2H-WSe2, interstitial carbon / r2SCAN+rVV10 (remark: the spin is unsure; a lower state may be missing) / unpaired electrons (charge +1) 1 / unpaired electrons (charge 0) 0.0 / unpaired electrons (charge -1) 1 / unpaired electrons (charge -2) 0.0 / local moment on the C atom (charge +1, in its PAW sphere) 0.03 μB / local moment on the C atom (charge -1, in its PAW sphere) 0.02 μB
rhombohedral TiZrPb2O6 (R3m), zinc at the lead position, on the 3a site with 9 O neighbours at a mean 2.77 Å / r²SCAN (remark: a lower state may be missing) / unpaired electrons (charge +2) 0.0
3C-SiC (F-43m), Pd on Si's site / r²SCAN (remark: the spin is unsure) / unpaired electrons (charge +2) 0.0 / unpaired electrons (charge +1) 1 / unpaired electrons (charge 0) 2 / unpaired electrons (charge -1) 3 / local moment on the Pd atom (charge +1, in its PAW sphere) 0.28 μB / local moment on the Pd atom (charge 0, in its PAW sphere) 0.58 μB
triclinic ZrHfO4 (P-1), interstitial tungsten, an ordered alloy / r²SCAN (remark: the spin is unsure; a lower state may be missing) / unpaired electrons (charge +6) 0.0 / unpaired electrons (charge +5) 1 / unpaired electrons (charge +3) 1 / unpaired electrons (charge +2) 0.0 / unpaired electrons (charge +1) 1 / unpaired electrons (charge 0) 0.0
zinc blende GeSi, barium at the germanium position / r²SCAN / unpaired electrons (charge 0) 0.0 / unpaired electrons (charge -1) 1 / unpaired electrons (charge -2) 0.0 / local moment on the Ba atom (charge -1, in its PAW sphere) 0.01 μB
rutile SnO2 (P42/mnm), As on O's site / r²SCAN / unpaired electrons (charge +5) 0.0 / unpaired electrons (charge +3) 0.0
ordered inverse spinel SnZn2O4 (P4_122), calcium at the tin position / r²SCAN / unpaired electrons (charge -1) 1 / unpaired electrons (charge -2) 0.0 / local moment on the Ca atom (charge -1, in its PAW sphere) -0.01 μB
t-ZrO2, interstitial chromium / r²SCAN (remark: a lower state may be missing) / unpaired electrons (charge +6) 0.0 / unpaired electrons (charge +5) 3 / unpaired electrons (charge +4) 2 / unpaired electrons (charge +3) 3 / unpaired electrons (charge +2) 2 / unpaired electrons (charge +1) 1
2H-MoTe2 (P6_3/mmc), hydrogen at the tellurium position / r2SCAN+rVV10 (remark: the spin is unsure) / unpaired electrons (charge +1) 0.0 / unpaired electrons (charge 0) 1 / local moment on the H atom (charge 0, in its PAW sphere) 0.00 μB
macedonite (TiPbO3), interstitial tantalum / r²SCAN (remark: the spin is unsure; a lower state may be missing; the guest may have taken a host atom's site) / unpaired electrons (charge +5) 0.0 / unpaired electrons (charge +4) 1 / unpaired electrons (charge +2) 1
cubic BN (F-43m), zirconium at the boron position / r²SCAN / unpaired electrons (charge +1) 0.0 / unpaired electrons (charge 0) 1 / local moment on the Zr atom (charge 0, in its PAW sphere) 0.61 μB
zinc-blende AlP (F-43m), interstitial Si / r²SCAN (remark: the spin is unsure; a lower state may be missing; the guest may have taken a host atom's site) / unpaired electrons (charge +4) 0.0